Computed values

formula  system  theory  remark  A_iso(¹¹⁵In) [MHz]  principal value of A(¹¹⁵In) with the smallest magnitude [MHz]  A_mid(¹¹⁵In) (hyperfine principal value of intermediate magnitude) [MHz]  ¹¹⁵In hyperfine interaction along the principal axis of strongest coupling [MHz]
low-density a-InGaZnO₄ (ρ = 4.75 g/cm³)  In atom (neighbours O at 2.09, 2.17, 2.19, 2.34, 2.36 and 2.40 Å; nearest metal Ga at 3.00 Å; 5.04 Å from the defect) at an O vacancy holding one H (charge 0; as H on metal; the missing O was bonded to 2 In and 1 Zn; nearest metals In at 2.1 Å, Zn at 2.2 Å, In at 2.4 Å, Ga at 3.1 Å and Ga at 3.8 Å)  HSE06 on r2SCAN geometries  not checked against measurements; a learned potential made the glass; it may ionize in a larger cell; this method's Ga and In couplings were 30 to 70% too small in two measured radicals; the isotropic part lacks core polarization; this form is never the stable one in HSE06  340  333  334  354